We ran r2SCAN on YNiAs2 (P4/nmm) and found that its real part of the dielectric function at 633 nm is -5.2 and its imaginary part of the dielectric constant at a wavelength of 633 nm is 12.
We ran r2SCAN on the Ru-Ga-Al compound Ru3Ga2Al (Cmmm) and found that its real part of the dielectric function at 633 nm is -1.7 and its imaginary part of the dielectric constant at a wavelength of 633 nm is 3.7.
When In2AsSe (P4/mmm) is calculated with r2SCAN, the real part of the dielectric function at 633 nm is 7.7 and the imaginary part of the dielectric constant at a wavelength of 633 nm is 12.
We ran r2SCAN on Mn5Si (Cmmm) and found that its real part of the dielectric function at 633 nm is 3.9 and its imaginary part of the dielectric constant at a wavelength of 633 nm is 21.
We ran r2SCAN on PuZrB4 (plutonium zirconium boride) (P6/mmm) and found that its real part of the dielectric function at 633 nm is 4.2 and its imaginary part of the dielectric constant at a wavelength of 633 nm is 21.
When Ca2Ag3AlGe4 (calcium silver aluminum germanide) (P-4m2) is calculated with r2SCAN, the real part of the dielectric function at 633 nm is 3.7 and the imaginary part of the dielectric constant at a wavelength of 633 nm is 16.
When the Ca-Ag-Ga compound CaAg2Ga (R-3m) is calculated with r2SCAN, the real part of the dielectric function at 633 nm is -11 and the imaginary part of the dielectric constant at a wavelength of 633 nm is 4.8.
We ran r2SCAN on the Ir-Zn-Sn compound IrZnSn (P4/nmm) and found that its real part of the dielectric function at 633 nm is 11 and its imaginary part of the dielectric constant at a wavelength of 633 nm is 15.
We ran r2SCAN on Ta5Ge3 (tantalum germanide) (I4/mcm) and found that its real part of the dielectric function at 633 nm is 1.8 and its imaginary part of the dielectric constant at a wavelength of 633 nm is 19.
We ran r2SCAN on Zr6PdAl2 (P-62m) and found that its real part of the dielectric function at 633 nm is 2.5 and its imaginary part of the dielectric constant at a wavelength of 633 nm is 26.
We ran r2SCAN on Y6PS5 (C2/m) and found that its real part of the dielectric function at 633 nm is -5.2 and its imaginary part of the dielectric constant at a wavelength of 633 nm is 1.4.
When Y3PdCd3Ge2 (yttrium palladium cadmium germanide) (P-62m) is calculated with r2SCAN, the real part of the dielectric function at 633 nm is 5.9 and the imaginary part of the dielectric constant at a wavelength of 633 nm is 18.
When CaY2S3 (calcium yttrium sulfide) (Immm) is calculated with r2SCAN, the real part of the dielectric function at 633 nm is -3.7 and the imaginary part of the dielectric constant at a wavelength of 633 nm is 1.3.
When Y3Ni2In3 (P-62m) is calculated with r2SCAN, the real part of the dielectric function at 633 nm is -3.1 and the imaginary part of the dielectric constant at a wavelength of 633 nm is 16.
When MgHf2Mo (P4/mmm) is calculated with r2SCAN, the real part of the dielectric function at 633 nm is 0.87 and the imaginary part of the dielectric constant at a wavelength of 633 nm is 20.
When the Nb-Al compound Nb5Al3 (I4/mcm) is calculated with r2SCAN, the real part of the dielectric function at 633 nm is 2.7 and the imaginary part of the dielectric constant at a wavelength of 633 nm is 24.
When the Nd-Pd-Sn compound NdPdSn (Pnma) is calculated with r2SCAN, the real part of the dielectric function at 633 nm is 2.2 and the imaginary part of the dielectric constant at a wavelength of 633 nm is 13.
When the Ti-Ag-Al compound Ti2AgAl (P4/mmm) is calculated with r2SCAN, the real part of the dielectric function at 633 nm is 0.78 and the imaginary part of the dielectric constant at a wavelength of 633 nm is 19.
When Ti8Ga2C3N3 (P-3m1) is calculated with r2SCAN, the real part of the dielectric function at 633 nm is -4.0 and the imaginary part of the dielectric constant at a wavelength of 633 nm is 26.
When the Ca-Zn-Al compound Ca2ZnAl (Fm-3m) is calculated with r2SCAN, the real part of the dielectric function at 633 nm is 0.57 and the imaginary part of the dielectric constant at a wavelength of 633 nm is 13.
When the V-W-Cr compound V2WCr (P4/mmm) is calculated with r2SCAN, the real part of the dielectric function at 633 nm is 8.2 and the imaginary part of the dielectric constant at a wavelength of 633 nm is 31.
We ran r2SCAN on Hf2ZrAl2 (P4/mbm) and found that its real part of the dielectric function at 633 nm is 2.3 and its imaginary part of the dielectric constant at a wavelength of 633 nm is 13.
We ran r²SCAN+rVV10 on the Sr-Pt compound Sr4Pt (Cmce) and found that its real part of the dielectric function at 633 nm is -6.7 and its imaginary part of the dielectric constant at a wavelength of 633 nm is 7.0.
When the Ta-Rh-Zn compound TaRh3Zn2 (Cmmm) is calculated with r2SCAN, the real part of the dielectric function at 633 nm is 9.3 and the imaginary part of the dielectric constant at a wavelength of 633 nm is 20.